DFT results

compound	space group	case	theory	remark	defect formation enthalpy ΔH_f [eV]	experimental value
monoclinic Y6Ge2BiTe3	C2/m	neutral vacant Y site (Va_Y) (next to 3 Ge and 3 Te), 36-atom cell, from the pure elements	optB88-vdW	doubtful: it includes the strain energy of another functional's geometry	3.90	-
cubic Ti6Ir7Al16	Fm-3m	neutral vacant Ir site (Va_Ir) (site 1 of 2), 29-atom cell, from the pure elements	optB88-vdW	doubtful: it includes the strain energy of another functional's geometry	2.93	-
orthorhombic Pb6SeTe5	Pmmm	neutral vacant Pb site (Va_Pb) (site 1 of 4), 24-atom cell, from the pure elements	vdW-DF-cx	doubtful: it includes the strain energy of another functional's geometry	2.37	-
tetragonal CaZrCu2	P4/mmm	neutral Ca on the Zr site (Ca_Zr), 32-atom cell, from the pure elements	r²SCAN+SOC	doubtful: it includes the strain energy of another functional's geometry	0.30	-
CaLa3Pt2	Pmc21	neutral Ca-on-Pt antisite (next to 2 Ca and 5 La), 24-atom cell, from the pure elements	optB88-vdW	doubtful: it includes the strain energy of another functional's geometry	4.37	-
tetragonal RbLaSiC4N8	I-4	neutral Si on the C site (Si_C), 30-atom cell, from the pure elements	DFT (LDA)	doubtful: it includes the strain energy of another functional's geometry	0.38	-
SnPt2O6	-	neutral vacant O site (Va_O) (next to 3 Pt) in a sheet, 27-atom cell, from the pure elements	DFT (r2SCAN)	-	2.49	-
rhombohedral Cd5HgTe6	R3	neutral vacant Te site (Va_Te) (site 3 of 4), 24-atom cell, from the pure elements	SCAN+rVV10	doubtful: it includes the strain energy of another functional's geometry	2.19	-
RuCu3Al6	P3m1	neutral Cu vacancy (site 3 of 3), 40-atom cell, from the pure elements	PET-OMAD-S (machine-learned potential)	-	1.36	-
trigonal CsRbHgF6	P3m1	neutral native Rb interstitial (Rb_i), 27-atom cell, from the pure elements	optB86b-vdW	doubtful: it includes the strain energy of another functional's geometry	-3.56	-
trigonal Cd5HgSeTe5	P3m1	neutral native Te interstitial (Te_i), 36-atom cell, from the pure elements	r²SCAN-L	doubtful: it includes the strain energy of another functional's geometry	1.24	-
Ti5TaAl6	Cmmm	neutral Al-on-Ti antisite (next to 8 Al, 1 Ta and 3 Ti), 36-atom cell, from the pure elements	r²SCAN+SOC	-	0.34	-
tetragonal Ca2CuZn4Ge3	P-4m2	neutral native Cu interstitial (Cu_i), 30-atom cell, from the pure elements	hybrid DFT (HSE06)	doubtful: it includes the strain energy of another functional's geometry	1.09	-
La3Al4Si6	P-3m1	neutral La vacancy (12-fold site), 52-atom cell, from the pure elements	DFT (r2SCAN)	doubtful	4.00	-
cubic YZrZn4	F-43m	neutral vacant Zn site (Va_Zn), 24-atom cell, from the pure elements	hybrid DFT (HSE06)	doubtful: it includes the strain energy of another functional's geometry	1.57	-
monoclinic ordered In0.75Ga0.125Al0.125N	Cm	neutral vacant In site (Va_In) (site 4 of 6), 32-atom cell, from the pure elements	vdW-DF2	doubtful: it includes the strain energy of another functional's geometry	5.08	-
orthorhombic Ca5MgZn2	Fmmm	neutral native Zn interstitial (Zn_i), 32-atom cell, from the pure elements	hybrid DFT (HSE06)	doubtful: it includes the strain energy of another functional's geometry	0.37	-
triclinic strontium pyrovanadate	P-1	neutral native Sr interstitial (Sr_i), 44-atom cell, from the pure elements	DFT-PBEsol	-	-0.30	-
tetragonal Ti2IrRh9	P4/mmm	neutral Rh on the Ir site (Rh_Ir), 48-atom cell, from the pure elements	hybrid DFT (HSE06)	doubtful: it includes the strain energy of another functional's geometry	0.02	-
tetragonal Ag2CuSnTe4	I-42m	neutral Sn on the Cu site (Sn_Cu), 32-atom cell, from the pure elements	DFT (LDA)	doubtful: it includes the strain energy of another functional's geometry	-0.04	-
trigonal BaAl2Ti2O8	P-3	neutral Ti on the Al site (Ti_Al), 26-atom cell, from the pure elements	r²SCAN+D3(BJ)	-	1.33	-
BC8 silicon	-	neutral vacancy (Va_Si), 32-atom cell, from the pure elements	DFT-PBEsol	-	1.74	Si (Fd-3m): vacancy formation energy = 4 eV (high-purity bulk, sealed in hydrogen atmosphere)
LaTa4O12	Im-3m	neutral La interstitial, 34-atom cell, from the pure elements	r²SCAN+D3(BJ)-ATM	-	-10.72	-
tetragonal CsKS	P4/nmm	neutral vacant K site (Va_K), 24-atom cell, from the pure elements	PBEsol+D3(BJ)	doubtful: it includes the strain energy of another functional's geometry	2.90	-
tetragonal Mg8LaZn4	I4/mmm	neutral interstitial H (H_i), 52-atom cell, from the pure elements	DFT-PBEsol	-	-0.34	-
tetragonal Y2Ni4ZnAs3	P-4m2	neutral vacant Ni site (Va_Ni) (site 2 of 3), 30-atom cell, from the pure elements	MACE-MPA-0 (machine-learned potential)	-	0.64	-
tetragonal ZrPd9Sb2	P4/mmm	neutral vacant Pd site (Va_Pd) (site 3 of 4), 24-atom cell, from the pure elements	DFT (r2SCAN)	-	1.06	-
rhombohedral ordered BaS0.25Se0.75	R-3m	neutral Se on the S site (Se_S), 32-atom cell, from the pure elements	DFT (r2SCAN)	-	0.12	-
trigonal FrCu3S2	P-3m1	neutral vacant Fr site (Va_Fr), 36-atom cell, from the pure elements	DFT (r2SCAN)	-	3.29	-
Mg2V2O7	C2/m	neutral O vacancy (2-fold site), 33-atom cell, from the pure elements	DFT-PBEsol	-	3.74	-
cubic Nb4InTe4Se4	F-43m	neutral vacant Nb site (Va_Nb), 52-atom cell, from the pure elements	MS1	doubtful: it includes the strain energy of another functional's geometry	2.50	-
monoclinic Sn2Ge4SeTe5	Pm	neutral Te on the Ge site (Te_Ge) (next to 1 Se and 5 Te), 48-atom cell, from the pure elements	PET-OMAD-S (machine-learned potential)	-	0.84	-